Compound; Space group; Theory; Mean distance from Ru to its 8 nearest neighbours [Å]
Ti8Ru5Ir; P1; r²SCAN; 2.666